When K3GeO3(NH2) in P-1 is calculated with r2SCAN meta-GGA, the rms displacement along one axis at 298 K (K) is 0.135 Å, the rms displacement along one axis at 298 K (Ge) is 0.100 Å, the rms displacement along one axis at 298 K (O) is 0.130 Å, the rms displacement along one axis at 298 K (N) is 0.134 Å and the rms displacement along one axis at 298 K (H) is 0.175 Å.
When Ba$_5$Re$_3$O$_{15}$Cl in P6$_3$cm is calculated with r2SCAN meta-GGA, the largest longitudinal e is 0.32 C/m², the largest longitudinal d is 6.8 pC/N, the largest shear d is 10.2 pC/N, the size of hydrostatic d is 0.4 pC/N, the largest longitudinal g is 67.6 mV m/N and the largest thickness coupling k2 is 1.2 %.
When the calcium zinc molybdenum nitride Ca$_2$ZnMoN$_4$ in Pmn2$_1$ is calculated with r2SCAN meta-GGA (remark: signs depend on the cell's orientation), the electrons' part of the Pockels coefficient (r33) is 0.91 pm/V, the electrons' part of the Pockels coefficient (r23) is -0.63 pm/V, the electrons' part of the Pockels coefficient (r42) is -0.57 pm/V, the electrons' part of the Pockels coefficient (r13) is -0.29 pm/V and the electrons' part of the Pockels coefficient (r51) is -0.32 pm/V.
We ran r2SCAN+U on the zinc manganese fluoride ZnMnF$_6$ in R$\bar{3}$ and found that its energy above hull is 0.0 meV/atom and its density is 4.16 g/cm³.
When the strontium magnesium silicide SrMg$_3$Si$_2$ in C2/m is calculated with HSE06+SOC, the undoped Seebeck coefficient with scattering by density of states (300 K) is -4 μV/K, the undoped Seebeck coefficient with scattering by density of states (600 K) is 3 μV/K and the undoped Seebeck coefficient with scattering by density of states (900 K) is 8 μV/K.
We ran r2SCAN+U and HSE06 on Ta$_3$W(PO$_4$)$_6$ in R3 and found that its elastic constant (C11) is 129 GPa, its elastic constant (C12) is 30.1 GPa, its elastic constant (C13) is 47.8 GPa, its elastic constant (C33) is 70.8 GPa, its elastic constant (C44) is 56.6 GPa and its elastic constant (C14) is -15.1 GPa.
When Ca4HoO(BO3)3 in Cm is calculated with r2SCAN meta-GGA (remark: 4f levels left out), the energy above hull is 5 meV/atom and the density is 3.88 g/cm³.
When the magnesium cadmium selenide MgCdSe$_2$ in Cm is calculated with r2SCAN+rVV10 and r2SCAN, the elastic constant (C46) is 5.6 GPa.